DFT results

| Crystal | Symmetry | Case | measured | Method | Result |
|---|---|---|---|---|---|
| CrKF2 | I4/mcm, No. 140 | - | - | r²SCAN+U | ρ 3.16 g/cm³; decomposition energy ΔEd (compound minus competing phases) 396 meV atom⁻¹ |
| KFeSiO4 | F-43m | - | - | r²SCAN+U+rVV10 | calculated smallest valence-to-conduction band separation at the same k-point 3.52 eV |
| AuK3O2 | P42/mnm, No. 136 | - | - | PBE | magnetic moment per atom 0.00 μ_B/atom |
| Si2NHCl6 | Cm, No. 8 | - | - | HSE06 | calculated band gap 6.76 eV |
| ZnSr9O10 | C2/m, No. 12 | without spin polarization | - | r²SCAN+U | mean atomic volume 17.2 Å³ per atom |
| CoHBO3 | P-1, No. 2 | - | - | r2SCAN | calculated band gap 1.82 eV |
| SrF2 | P42/mnm, No. 136 | - | SrF2 (Fm-3m): density = 4.24 g/cm³ (theoretical full density) | HSE06 | calculated smallest valence-to-conduction band separation at the same k-point 8.38 eV; ρ 3.55 g/cm³; decomposition energy ΔEd (compound minus competing phases) 96 meV atom⁻¹ |
| Ta2MgB6 | P6/mmm, No. 191 | - | - | PBE | mean atomic volume 9.4 Å³ per atom |